1. Al (Fm-3m), pair of off-center substitutional F atoms on Al sites, 108-atom host supercell: RPBE on rescaled r2SCAN geometries (remark: not checked against measurements; takes r2SCAN's k-mesh correction, which is too large for this functional; may include binding to the vacancy beside F; the two sharing one site, which wasn't tried, may be lower; the interaction reaches far, so further shells and periodic images may matter; only an order of magnitude, with no vibrational entropy) log10 of the equilibrium association constant K = [XY]/([X][Y]) in dilute solution at 100 °C (pair and free-solute concentrations per host atom) 12.8, log10 of the equilibrium association constant K = [XY]/([X][Y]) in dilute solution at 400 °C (pair and free-solute concentrations per host atom) 6.7
2. Cu (Fm-3m), F-N pair (F on Cu's site and interstitial N), 108-site supercell: PBEsol on rescaled r2SCAN geometries (remark: not checked against measurements; only an order of magnitude, with no vibrational entropy) log10 of the equilibrium association constant K = [XY]/([X][Y]) in dilute solution at 100 °C (pair and free-solute concentrations per host atom) 4.0, log10 of the equilibrium association constant K = [XY]/([X][Y]) in dilute solution at 400 °C (pair and free-solute concentrations per host atom) 2.4
3. NiAl (Pm-3m), N-O pair (N off-centre on a vacant Ni site and O off-centre on a vacant Ni site), CsCl type structure, 108-site supercell: DFT-r2SCAN (remark: not checked against measurements; may include binding to the vacancies beside the guests; the two sharing one site, which wasn't tried, may be lower; the interaction reaches far, so further shells and periodic images may matter; only an order of magnitude, with no vibrational entropy) log10 of the equilibrium association constant K = [XY]/([X][Y]) in dilute solution at 100 °C (pair and free-solute concentrations per host atom) 18.4, log10 of the equilibrium association constant K = [XY]/([X][Y]) in dilute solution at 400 °C (pair and free-solute concentrations per host atom) 10.0
4. Mo (Im-3m), interstitial N paired with Ti substituting for Mo, 108-atom host supercell: DFT-r2SCAN (remark: not checked against measurements; the interaction reaches far, so further shells and periodic images may matter; only an order of magnitude, with no vibrational entropy) log10 of the equilibrium association constant K = [XY]/([X][Y]) in dilute solution at 100 °C (pair and free-solute concentrations per host atom) 8.5, log10 of the equilibrium association constant K = [XY]/([X][Y]) in dilute solution at 400 °C (pair and free-solute concentrations per host atom) 4.9
5. Ir (Fm-3m), Al_Ir–O_Ir pair (with O off-center), 108-atom host supercell: DFT-r2SCAN (remark: not checked against measurements; may include binding to the vacancy beside O; only an order of magnitude, with no vibrational entropy) log10 of the equilibrium association constant K = [XY]/([X][Y]) in dilute solution at 100 °C (pair and free-solute concentrations per host atom) 13.2, log10 of the equilibrium association constant K = [XY]/([X][Y]) in dilute solution at 400 °C (pair and free-solute concentrations per host atom) 7.5
6. CuAl2 (I4/mcm), Ti-H pair (Ti on Al's site and interstitial H), θ phase structure, 96-site supercell: RPBE on rescaled r2SCAN geometries (remark: not checked against measurements; the interaction reaches far, so further shells and periodic images may matter; only an order of magnitude, with no vibrational entropy) log10 of the equilibrium association constant K = [XY]/([X][Y]) in dilute solution at 100 °C (pair and free-solute concentrations per host atom) 2.8, log10 of the equilibrium association constant K = [XY]/([X][Y]) in dilute solution at 400 °C (pair and free-solute concentrations per host atom) 2.1